DFT results

r²SCAN run on ScCoRuAl [F-43m] finished: wavelength (dip in reflectance) = 420 nm, reflectance (dip in reflectance) = 38 %
r²SCAN run on V₃Mn₄Fe [P4/mmm, #123] finished: absorption of a small sphere in water (400 to 700 nm) = 9.9 μm²/μm³, absorption of a small sphere in water (700 to 1350 nm) = 5.8 μm²/μm³
r²SCAN run on Fe₃Co₄Zn [P4/mmm, #123] finished: mean Bader basin volume (Fe) = 10.8 Å³, mean Bader basin volume (Co) = 11.8 Å³, mean Bader basin volume (Zn) = 11.1 Å³
r²SCAN run on GdNiIn₂ [Cmcm, #63] finished: bulk modulus = 86 GPa
r²SCAN+rVV10 run on Pt2RhTe6 [C2/m] finished: states at the Fermi level per eV per atom of its element (Pt 5d) = 0.092, states at the Fermi level per eV per atom of its element (Rh 4d) = 0.23, states at the Fermi level per eV per atom of its element (Te 5s) = 0.004, states at the Fermi level per eV per atom of its element (Te 5p) = 0.44
r²SCAN run on CsRb₂AlBi₂ [Ibam, #72] finished: r2SCAN gap without the coupling = 0.43 eV
r²SCAN+rVV10 shifted to the HSE06 gap run on CrAsS₃ [Pnma, #62] finished: refractive index at 589 nm (along a) = 3.68, refractive index at 589 nm (along b) = 3.69, refractive index at 589 nm (along c) = 3.45
r²SCAN+rVV10 run on C₂H₈CuMoN₂O₄ [P2₁/c, #14] finished: electron mass (along b) = 10 m_e, electron mass (at 4° from a) = 16 m_e
r²SCAN run on Ti6Co5Cu [Immm] finished: mean Bader charge (Ti) = 1.31 e, mean Bader charge (Co) = -1.34 e, mean Bader charge (Cu) = -1.18 e
HSE06 run on KNaHfF₆ [P3̄1c, #163] finished: calculated band gap = 9.41 eV
r²SCAN run on Tb₃Mn₃Ga₂Si [P6̄2m, #189] finished: largest spin moment within a sphere without 4f moments = 3.90 μB
r²SCAN run on ZrAl2Si [I4/mmm] finished: reflectance (450 nm) = 58 %, reflectance (550 nm) = 55 %, reflectance (633 nm) = 53 %, reflectance (650 nm) = 52 %
r²SCAN run on YNiGa6 [P4/mmm] finished: permittivity at 633 nm (ε1) = 0.62, permittivity at 633 nm (ε2) = 26
r²SCAN+SOC run on TlPbSeCl [R3m, #160] finished: r2SCAN gap with the coupling = 0.87 eV
r²SCAN+rVV10 run on RbGeBrF2 [P21/m] finished: field gradient Vzz (F) = 10.6 ×10²¹ V/m², field gradient's asymmetry (F) = 0.02
r²SCAN+rVV10 run on SrLaAuS₃ [P2₁/m, #11] finished: electron density of states mass = 0.44 m_e, effective density of conduction states at 300 K = 7.3e+18 per cm³, distance to the next conduction band = 0.81 eV, hole mass = 0.63 m_e, hole density of states mass = 1.3 m_e, effective density of valence states at 300 K = 3.5e+19 per cm³
r²SCAN+U run on Mn₂CrTi₃(PO₄)₆ [R3, #146] finished: distance to the next valence band of its spin = 1.92 eV, distance to the valence top of the other spin = 2.00 eV
r²SCAN run on La₆FePd₂ [P2₁/c, #14] finished: states at the Fermi level per eV per atom of its element (La 5d) = 1.04, states at the Fermi level per eV per atom of its element (La 4f) = 0.10, states at the Fermi level per eV per atom of its element (Fe 3d) = 0.44, states at the Fermi level per eV per atom of its element (Pd 4d) = 0.098
HSE06 run on Eu₄OI₆ [P6₃mc, #186] finished: calculated least direct gap = 3.21 eV, calculated band gap with spin-orbit coupling = 2.95 eV
r²SCAN run on YCu2In [Pmma] finished: width of hyperbolic range = 0.00 eV, mean interband ε2 from 800 to 2500 nm = 40
r²SCAN run on NaCd6F12 [R-3] finished: mean Bader charge (Na) = 0.90 e, mean Bader charge (Cd) = 1.43 e, mean Bader charge (F) = -0.79 e
r²SCAN+U run on GeWO₄ [C2/c, #15] finished: electron density of states mass = 6.3 m_e, effective density of conduction states at 300 K = 4e+20 per cm³, distance to the next conduction band = 0.28 eV, hole mass = 0.78 m_e, hole density of states mass = 1.1 m_e, effective density of valence states at 300 K = 2.9e+19 per cm³
r²SCAN run on V₂MoZn [P4/mmm, #123] finished: formation energy = -0.06 eV/atom
r²SCAN run on CrRhPt₂ [P4/mmm, #123] finished: mean Bader charge (Cr) = 1.14 e, mean Bader charge (Rh) = -0.09 e, mean Bader charge (Pt) = -0.52 e